{"compound": "strontium scandium bismuth oxide (Sr2ScBiO6)", "space_group": "No. 225", "method": "SevenNet-0 (machine-learned potential)", "formation enthalpy [eV atom⁻¹]": -2.42}
{"compound": "intermetallic TiPt9Cu2", "space_group": "No. 139", "system": "67% unlike-species pairs, I4/mmm ordering", "method": "BEEF-vdW", "remark": "doubtful: it includes the strain energy of another functional's geometry", "formation enthalpy [eV atom⁻¹]": -0.33}
{"compound": "intermetallic Pt2Cu3", "space_group": "No. 166", "method": "r2SCAN+rVV10", "remark": "doubtful: it includes the strain energy of another functional's geometry", "formation enthalpy [eV atom⁻¹]": -0.05}
{"compound": "Sn4Pb2S3Te3", "space_group": "P3m1", "method": "DFT (PBEsol)", "formation enthalpy [eV atom⁻¹]": -0.38}
{"compound": "intermetallic AgCu2Sn4", "space_group": "No. 166", "method": "mBEEF", "remark": "doubtful: it includes the strain energy of another functional's geometry", "formation enthalpy [eV atom⁻¹]": -0.03}
{"compound": "In3Al3Sb2As4", "space_group": "No. 156", "method": "r2SCAN+D3(BJ)", "remark": "doubtful: it includes the strain energy of another functional's geometry", "formation enthalpy [eV atom⁻¹]": -0.36}
{"compound": "intermetallic Ru5CuAl6", "space_group": "No. 65", "method": "DFT (PBEsol)", "formation enthalpy [eV atom⁻¹]": -0.61}
{"compound": "hafnium nickel arsenide (Hf4NiAs)", "space_group": "No. 124", "method": "BEEF-vdW", "formation enthalpy [eV atom⁻¹]": -0.52}
{"compound": "Mg3Zn5S6Se2", "space_group": "No. 156", "method": "DFT (PBEsol)", "formation enthalpy [eV atom⁻¹]": -0.97}
{"compound": "intermetallic YAgAl", "space_group": "No. 44", "method": "r2SCAN meta-GGA", "formation enthalpy [eV atom⁻¹]": -0.48}
{"compound": "PdTeSe", "space_group": "No. 31", "method": "PET-OMat-S (machine-learned potential)", "formation enthalpy [eV atom⁻¹]": -0.29}
{"compound": "Ni7GaAs2", "space_group": "I4/mmm", "method": "r2SCAN meta-GGA", "formation enthalpy [eV atom⁻¹]": -0.27}
{"compound": "intermetallic PtRh3Al4", "space_group": "No. 229", "method": "HSE06 hybrid DFT", "formation enthalpy [eV atom⁻¹]": -1.26}
{"compound": "Pb2Sn4ZnCdTe8", "space_group": "No. 69", "method": "vdW-DF-C09", "remark": "doubtful: it includes the strain energy of another functional's geometry", "formation enthalpy [eV atom⁻¹]": -0.30}
{"compound": "RhNiSi3Ge", "space_group": "No. 6", "method": "HSE06 hybrid DFT", "remark": "doubtful: it includes the strain energy of another functional's geometry", "formation enthalpy [eV atom⁻¹]": -0.43}
{"compound": "vanadium tin oxide (VSnO4)", "space_group": "No. 31", "method": "r2SCAN meta-GGA", "formation enthalpy [eV atom⁻¹]": -2.12}
{"compound": "FeIrNiGa", "space_group": "F-43m", "method": "SevenNet-0 (machine-learned potential)", "formation enthalpy [eV atom⁻¹]": -0.30}
{"compound": "intermetallic YLuFe2In4", "space_group": "No. 38", "method": "HSE06 hybrid DFT", "formation enthalpy [eV atom⁻¹]": -0.24}
{"compound": "Ca3La6BC2Ga3", "space_group": "No. 12", "method": "DFT (PBEsol)", "formation enthalpy [eV atom⁻¹]": -0.11}
{"compound": "intermetallic La2Ru3CoZn4", "space_group": "No. 115", "method": "PET-OMat-S (machine-learned potential)", "formation enthalpy [eV atom⁻¹]": -0.03}
{"compound": "intermetallic BaMg2Cu3", "space_group": "No. 123", "method": "AM05", "remark": "doubtful: it includes the strain energy of another functional's geometry", "formation enthalpy [eV atom⁻¹]": 0.10}
{"compound": "ordered Ti0.5Hf2.5Ta2", "space_group": "No. 123", "method": "vdW-DF2", "remark": "doubtful: it includes the strain energy of another functional's geometry", "formation enthalpy [eV atom⁻¹]": 0.18}
{"compound": "barium silver hafnium sulfide (Ba2Ag2HfS5)", "space_group": "No. 12", "method": "r2SCAN meta-GGA", "formation enthalpy [eV atom⁻¹]": -1.60}
{"compound": "Zn2SnSiAs4", "space_group": "No. 121", "method": "DFT (PBEsol)", "formation enthalpy [eV atom⁻¹]": -0.15}
{"compound": "wurtz-stannite Cu2MnSiSe4", "method": "MACE-MPA-0 (machine-learned potential)", "formation enthalpy [eV atom⁻¹]": -0.36}
{"compound": "Ta2HfGe3C6", "space_group": "No. 156", "method": "r2SCAN meta-GGA", "formation enthalpy [eV atom⁻¹]": 0.17}
{"compound": "zirconium vanadium antimonide (ZrVSb)", "space_group": "No. 139", "method": "PET-MAD-S 1.6 (machine-learned potential)", "formation enthalpy [eV atom⁻¹]": -0.51}
{"compound": "intermetallic IrRu3", "space_group": "No. 12", "method": "DFT (PBEsol)", "formation enthalpy [eV atom⁻¹]": 0.03}
{"compound": "LaCN2F", "space_group": "No. 63", "method": "r2SCAN meta-GGA", "formation enthalpy [eV atom⁻¹]": -1.96}
{"compound": "intermetallic Eu3Ir4Zn7", "space_group": "No. 71", "method": "PBE+U", "formation enthalpy [eV atom⁻¹]": -0.27}
{"compound": "CO2", "space_group": "No. 225", "method": "GAM", "remark": "doubtful: it includes the strain energy of another functional's geometry", "formation enthalpy [eV atom⁻¹]": 2.67}
{"compound": "SnB2O3F2", "space_group": "No. 157", "method": "DFT (PBEsol)", "formation enthalpy [eV atom⁻¹]": -2.44}